Computed values

rhombohedral Cd₂Sc₃InO₈ in R3̄m by r2SCAN → static relative permittivity 13.9
Lu2AlGaW2O12 in P-3 by r2SCAN → static relative permittivity 15.2
monoclinic Na₂Hf₂O₅ in C2/m, under uniaxial strain of +1.5% in the [100] direction, other dimensions fixed by r2SCAN → static relative permittivity 9.8
orthorhombic SiGeO₄ in Pnc2 by PBEsol → static relative permittivity 12.9
orthorhombic Cs₂CaBrClI₂ in Immm by PBEsol → static relative permittivity 7.3
trigonal ZrPd₂O₆ in P3̄1m, uniaxial [11̄00] strain of -1% by PBEsol (remark: doubtful) → static relative permittivity 23.0
monoclinic LaAuSe₂ in C2/m by PBEsol (remark: doubtful) → static relative permittivity 17.4
tetragonal Ba₄Se₃Te in I4/mmm, under uniaxial strain of +1% in the [110] direction, other dimensions fixed by PBEsol → static relative permittivity 14.9
cubic KSrRhH₆ in F4̄3m, +3% isotropic strain within the (110) plane by r²SCAN+D3(BJ)-ATM → static relative permittivity 8.2
rhombohedral Cs₄ZnAsP in R3m by PBEsol (remark: doubtful) → static relative permittivity 9.4
4H-zinc monosulfide, under uniaxial strain of +2% in the [112̄0] direction, other dimensions fixed by r2SCAN → static relative permittivity 8.7; vs experiment: unstrained ZnS (β, F-43m): static permittivity = 8.3
orthorhombic InS (indium(II) sulfide) in Pnnm, -1% isotropic strain within the (100) plane by PBEsol → static relative permittivity 17.4
ScInGaAl3P6 in P3 by r2SCAN → static relative permittivity 11.0
rhombohedral CuGaC₄P₃N in R3m by r²SCAN+D3(BJ)-ATM → static relative permittivity 4.2
monoclinic Sr₂ScNbO₆ in C2/m by PBEsol → static relative permittivity 44.6
orthorhombic Pb₂Sb₂O₄BrCl in Amm2, uniaxial [001] strain of -1.6% by PBEsol → static relative permittivity 27.0